At the TPSS level, CdMg₂Cu₃Sb₄ (#111) shows a N(E) within ~0.2 eV of EF of 0.400 states/eV per atom.
At the LDA level, Ba2Zr2Ni3O8 (I4/mmm) shows a calculated electronic band gap of 0.00 eV.